Q: What does r²SCAN give for GaAlAs₂ (P-4m2) doped with cadmium to 3.4×10²⁰ cm⁻³ (3.12% of the aluminum sites) (ordered alloy, periodic array of neutral dopants, at the undoped r2SCAN lattice, no spin-orbit coupling) (remark: not checked against measurements)?
A: The Fermi level position below the valence band maximum of the undoped host at the same hole concentration with a jellium background is 0.121 eV.

Q: What does LAK on r2SCAN geometries give for an O atom (bonded to 1 In, 2 Ga and 1 Zn at 1.98 to 2.45 Å) in amorphous In-Ga-Zn oxide (In:Ga:Zn = 2:3:1) (defect-free, quenched sample 6) (remark: such values missed their lab check; a learned potential made the glass)?
A: The ¹⁷O quadrupole coupling constant (C_Q) is -1.37 MHz.

Q: What does PBEsol give for the polar Pca2₁ phase of Hf₀.₅Zr₀.₅O₂ with 6.25 cat.% La and 6.25 cat.% P (stress-free, one quasi-random Hf14Zr14La2P2O64 cell, uniform polarization reversal with the polar and spacer layers swapping roles) (remark: the same calculation in r2SCAN+rVV10 missed its lab check; the polar phase is strongly distorted; a more distorted form of the stress-free polar phase is lower; real films switch at far lower fields)?
A: The forward intrinsic coercive field (maximum-slope estimate from the switching path) is 33.4 MV/cm and the homogeneous-switching coercive field from the path's steepest slope, backward is 27.1 MV/cm.

Q: What does binary-encounter-Bethe (BEB) theory on G0W0 levels//ωB97X-D3(BJ) give for gaseous SF6 (name: sulfur hexafluoride) (remark: not checked against measurements)?
A: The electron energy at the peak of the ionisation cross section is 123 eV.

Task: estimate the r2SCAN-D4//ωB97X-D3(BJ) result for the gas-phase dissociative ionization e⁻ + GaMe2(hmds) → GaMe(hmds)⁺ + CH3 + 2 e⁻ (hmds: bis(trimethylsilyl)amido) (remark: not checked against measurements).
Answer: thermodynamic threshold energy at 0 K 8.45 eV

Q: What does r²SCAN give for a pair made of a H interstitial and a Ge vacancy defect (Hᵢ–Vac_Ge) in α-quartz germania (charge -1, C1 symmetry, atom: the defect's O, with 1 O and 1 Ge as neighbours)?
A: The ∠O–O–Ge is 111 deg.

Task: estimate the LAK on r2SCAN geometries result for Si3Ge (P-4m2) with Al on 0.521% of the Si sites (1.9×10²⁰ cm⁻³) (ordered alloy, periodic array of neutral dopants, site beside 2 Si and 2 Ge, at the undoped r2SCAN lattice, site symmetry mm2, no spin-orbit coupling) (remark: not checked against measurements; another form is close in energy, and other methods may prefer it).
Answer: Fermi level position below the valence band maximum of the undoped host at the same hole concentration with a jellium background 0.120 eV

Q: What does transition-state theory on RPBE with PBEsol's prefactor give for the W monomer at an A step (square microfacet) on Rh(111) (remark: the same calculation in r2SCAN+rVV10 missed its lab check on barriers; the adatom is metastable, as it's lower once it enters or rearranges the surface)?
A: The k_terrace per path for hopping (T = 25 °C) is 310000 s⁻¹, the k_terrace per path for hopping (T = 100 °C) is 7.7e+06 s⁻¹, the k_terrace per path for hopping (T = 250 °C) is 3e+08 s⁻¹ and the k_terrace per path for hopping (T = 400 °C) is 2.3e+09 s⁻¹.

Q: What does PBEsol on HSE06 geometries give for a pair made of N substituting for O and Hf substituting for Si (N_O–Hf_Si) in alpha-quartz silicon dioxide (#154) (charge +2, spin 1/2, about C1 symmetry, nucleus: Si with 3 O at 1.58 to 1.70 Å and 1 N at 1.80 Å, 1.8 Å from the atom with the most spin) (remark: the isotropic part lacks core polarization)?
A: The ²⁹Si isotropic hf coupling (Axx + Ayy + Azz)/3 is 10.6 MHz and the b(²⁹Si) (A∥ = a + 2b) is -1.57 MHz.

Q: What does ωB97M-V//ωB97X-D3(BJ) give for the gas-phase abstraction reaction of ReF₆ with SiCl₃ to give ReF₅ and SiCl₃F (remark: this method missed its lab check on transition metals' reaction enthalpies; strong spin-orbit coupling is left out)?
A: The 298 K reaction enthalpy is -285.9 kJ/mol, the reaction Gibbs free energy (T = 100 °C, p = 1 bar) is -286.5 kJ/mol, the reaction Gibbs free energy (T = 200 °C, p = 1 bar) is -286.8 kJ/mol, the reaction Gibbs free energy (T = 300 °C, p = 1 bar) is -287.1 kJ/mol and the reaction Gibbs free energy (T = 400 °C, p = 1 bar) is -287.5 kJ/mol.

Task: estimate the ωB97M-V/SMD//B3LYP-D4 result for the second intermediate in the aqueous oxidation of the Ge-Si bond of GeH₂(SiH₃)-SiH₃ (a cluster model of SiGe) by H₂O₂ (6 further explicit waters, etchant at 1 mol/L, multistep oxidation; at this point: with the bond broken and nothing in its place).
Answer: IAO charge on the central Ge atom -0.44 e and IAO charge on the leaving Si 1.00 e

Q: What does HISS give for C on O's site with added H near the interface of amorphous Al2O3 on β-Ga2O3(-201) (3.4 Å into the β-Ga2O3 from interface 1) (remark: one site in one model; the same calculation in HSE06 missed its lab check)?
A: The (+1/-1) defect level above EV of β-Ga₂O₃ is 3.43 eV.

Task: estimate the PBEsol result for a Be interstitial (Beᵢ) in cubic scandia (in the lowest form on its migration path) (remark: not checked against measurements).
Answer: relaxation volume in charge state +2 with the Fermi level at the valence band maximum 8.3 Å³ and relaxation volume in charge state +2 with the Fermi level at the conduction band minimum 10.3 Å³

Q: What does LAK on r2SCAN geometries give for an O atom (of a hydroxyl; neighbours Ga at 1.89 Å (which has 4 O), Ga at 1.97 Å (5 O); H at 0.984 Å; 0.98 Å from the defect) at interstitial H (charge +1; as a hydroxyl; nearest metals Ga at 2.3 Å, Ga at 2.4 Å, In at 2.8 Å, Ga at 2.9 Å and In at 3.0 Å) in amorphous oxide with a metal composition of In:Ga:Zn = 1:2:1 (remark: such values missed their lab check; a learned potential made the glass; includes a lasting rearrangement of the glass)?
A: The ¹⁷O quadrupole coupling constant (C_Q) is 7.61 MHz and the quadrupolar asymmetry parameter ηQ is 0.41.

Task: estimate the r2SCAN on r2SCAN+rVV10 geometries result for the reaction Sn-O + H2O → Sn-OH + H-O of one molecule with one Sn-O bond in amorphous SnO2 (at one 1.97 Å bond picked for a low product, with the attacked Sn bonded to 5 O, and the leaving O to 2 Sn at an angle of 142° to the bond) (remark: not checked against measurements; a learned potential made the glass; other bonds change too; the search is unsure in glasses with a metal).
Answer: initial-state energy (molecule next to the bond) referenced to the free gas and the bare glass -0.54 eV

Task: estimate the r²SCAN result for substitutional Pt on the Nb site in amorphous Ni₆₀Nb₄₀ (mean over sites) (remark: a learned potential made the glass).
Answer: net atomic charge of Pt from Bader analysis -1.11 e, atoms-in-molecules (AIM) volume of Pt 20.0 Å³, local magnetic moment of Pt 0 μB and NN distance around Pt 2.62 Å

Task: estimate the r2SCAN+rVV10 result for the band of the antisymmetric Hf-Cl stretch of Cl bonded to Hf (mixed with the motion of the slab's own bonds; one mode per cell) at the reacting site after the step HfCl3* → HfCl2* + Cl* (earlier: HfCl4 dissociates at its bond to Cl) on pristine Si(100) in the p(2×2) asymmetric-dimer structure (1.2 nm² cell) (remark: the product may have lower forms; less sure, as it couples to atoms that were held).
Answer: harmonic frequency 396 cm⁻¹

Task: estimate the CCSD(T)//ωB97X-D3(BJ) result for gas-phase ligand exchange between Hf(CH₃)₃I and Al(CH₃)₃ to form Hf(CH₃)₄ and Al(CH₃)₂I (remark: not checked against measurements).
Answer: 298 K reaction enthalpy 41.7 kJ/mol

Task: estimate the ωB97X-D3(BJ) result for the post-reaction complex of the ligand exchange Ta(CH₃)₃Cl₂ + Zn(C₂H₅)₂ → Ta(C₂H₅)(CH₃)₂Cl₂ + Zn(C₂H₅)(CH₃) in the gas phase (singlet).
Answer: entropy relative to the separated reactants at 298 K and 1 bar -163.0 J/(mol K) and net charge of the first reactant fragment from Hirshfeld population analysis -0.10 e

Q: What does LAK + Landauer transport give for Zn substituting for Al at the Σ3 (111)[1-10] symmetric tilt grain boundary in CsCl-type NiAl (3.52 solute atoms per nm²) (remark: the same calculation in r2SCAN missed its lab check on pure metals' clean boundaries; the solute hardly binds there; the solute's site lies off the boundary plane; may not be converged)?
A: The excess specific resistance relative to the clean boundary is 0.087 fΩ m², the specific resistance is 0.805 fΩ m², the ⟨R⟩, average electron reflection probability is 46.5 % and the Landauer G/A is 0.5776 ×10¹⁵ S/m².

Task: estimate the RPBE//rev-vdW-DF2 result for Ir(hfac)(CO)2 adsorbed on Ir(211) precovered with 1.1 hfac per nm² (1.82 nm² cell, hfac: hexafluoroacetylacetonate) (remark: the same calculation in rev-vdW-DF2 missed its lab check on clean surfaces; an adsorbed state may be short-lived).
Answer: shift in adsorption energy vs. the clean surface (positive if weaker) 0.74 eV

Q: What does HSE06 give for a Si dangling bond (backed by three Si, a centre of the Pb family) near the interface of SiO₂ on Si₀.₇₅Ge₀.₂₅(110) pseudomorphic to Si (0.7 Å into the Si0.75Ge0.25 from interface 2, total charge 0, reaction: Si-H + H′2 → Si-H′ + HH′) (remark: one path at one site in one model; this method missed its lab check)?
A: The EIS − [E(neutral passivated site) + E(H₂, gas)] is 0.65 eV, the transition-state energy ETS referenced to the isolated neutral passivated dangling bond and H₂(g) is 3.08 eV and the final-state energy relative to the isolated neutral passivated site and gas-phase H₂ is 0.65 eV.

Task: estimate the harmonic transition-state theory on rev-vdW-DF2 result for the reaction NiCp(NO)* → Ni(NO)* + (Cp)* on Ni/Si-terminated NiSi(111) precovered with 2.6 Si per nm² (1.16 nm² cell) (remark: this method missed its lab check on clean surfaces' barriers; an adsorbed state may be short-lived; the path may rise further; only an estimate, as no saddle converged; may be too fast, as any rise to the separated fragments isn't counted).
Answer: log10 kf(200 °C) in s⁻¹ 3.3, log10 kf(300 °C) in s⁻¹ 5.0 and log10 kf(400 °C) in s⁻¹ 6.3

Task: estimate the DD-PBE0 result for F_O in a-InGaZnO₄ (at an O site originally bonded to Ga at 1.82 Å, In at 2.10 Å, In at 2.11 Å) (remark: a learned potential made the glass; not checked against measurements; one site in one model).
Answer: Fermi level, counted upwards from the conduction band minimum, at which the ion takes two electrons and parts into a neutral O vacancy and a distant ion (charge +1) 0.19 eV